First-principles data

Task: estimate the r2SCAN+rVV10 shifted to the HSE06 gap result for MgIn2Te4 (space group P-42m).
Answer: calculated onset above band gap 0.08 eV, onset of direct absorption at 10 per μm 2.53 eV, direct absorption at 589 nm 4.5 per μm and efficiency of an ideal solar cell 0.5 μm thick by direct absorption 27.1 %

Q: What does r2SCAN give for ZnIrNi (space group I4mm)?
A: The interband ε2 (0.5 eV) is 91, the interband ε2 (0.75 eV) is 74, the interband ε2 (1 eV) is 49, the interband ε2 (1.25 eV) is 43, the interband ε2 (1.5 eV) is 39 and the interband ε2 (2 eV) is 33.

Task: estimate the r2SCAN+U result for Cu2BiO4 (space group Fddd).
Answer: volume 12 Å³/atom

Q: What does r2SCAN give for RbCsCN2 (space group Cm)?
A: The field gradient Vzz (Cs) is 3.58 ×10²¹ V/m², the field gradient's asymmetry (Cs) is 0.53, the quadrupole coupling size (Cs) is 0.297 MHz, the highest NQR line (Cs) is 0.062 MHz, the field gradient Vzz (Rb) is 1.92 ×10²¹ V/m² and the field gradient's asymmetry (Rb) is 0.60.

Task: estimate the r2SCAN+rVV10 result for the 121Sb Mössbauer spectrum of CuK2Sb (space group Cmcm).
Answer: isomer shift against InSb (Sb) 1.42 mm/s, quadrupole coupling (Sb) 0.75 mm/s, field gradient Vzz (Sb) -1.71 ×10²¹ V/m² and field gradient's asymmetry (Sb) 0.93

Task: estimate the r2SCAN result for CaAg4Zn2 (space group I4/mmm).
Answer: mean Bader basin volume (Ca) 13.7 Å³, mean Bader basin volume (Ag) 21.1 Å³ and mean Bader basin volume (Zn) 15.2 Å³

Task: estimate the r2SCAN result for CaSbAsO6 (space group P-31c).
Answer: r2SCAN gap without the coupling 3.92 eV

Task: estimate the r2SCAN result for Ru2MnSn (space group Fm-3m).
Answer: elastic constant (C11) 315 GPa, elastic constant (C12) 149 GPa and elastic constant (C44) 130 GPa

Task: estimate the r2SCAN+rVV10 result for WSeS (space group P-3m1).
Answer: elastic constant (C11) 230 GPa, elastic constant (C12) 50.0 GPa, elastic constant (C13) 10.7 GPa, elastic constant (C33) 49.5 GPa, elastic constant (C44) 16.1 GPa and elastic constant (C14) 0.0 GPa

Q: What does r2SCAN shifted to the HSE06 gap give for IrNa2KO4 (space group I-4)?
A: The calculated onset above band gap is 0.04 eV, the onset of direct absorption at 10 per μm is 3.39 eV, the direct absorption at 589 nm is 3.2 per μm and the efficiency of an ideal solar cell 0.5 μm thick by direct absorption is 21.6 %.

Q: What does HSE06 give for Li2Sc(HPO4)(PO4) (space group P21)?
A: The calculated least direct gap is 7.01 eV and the calculated band gap with spin-orbit coupling is 6.96 eV.

Q: What does r2SCAN give for HfAg2TeO6 (space group Fm-3m)?
A: The energy above hull is 35 meV/atom, the cohesive energy is 4.72 eV/atom, the density is 8.22 g/cm³ and the formation energy with spin-orbit coupling is -1.570 eV/atom.

Task: estimate the r2SCAN result for Al2Ga3Ag3 (space group C2/m).
Answer: reflectance (450 nm) 74 %, reflectance (550 nm) 71 %, reflectance (633 nm) 70 % and reflectance (650 nm) 70 %

Task: estimate the r2SCAN result for ZnPd2Mg2Sc (space group Pmc2_1).
Answer: unscreened plasma energy of free electrons 4.62 eV, least unscreened plasma energy over polarisations 4.27 eV, lowest plasmon 10.89 eV, plasmonic quality −ε1/ε2 at 633 nm 0.76, sunlight absorbed by an opaque piece 31 % and daylight through a 10 nm film 30 %

Task: estimate the r2SCAN+rVV10 result for LaCs3Cl6 (space group C2/c).
Answer: electron density of states mass 20 m_e, effective density of conduction states at 300 K 2.3e+21 per cm³, distance to the next conduction band 0.00 eV, hole mass 11 m_e, hole density of states mass 8.9 m_e and effective density of valence states at 300 K 6.7e+20 per cm³

Task: estimate the r2SCAN result for GaAu6Sr (space group R-3m).
Answer: volume 22 Å³/atom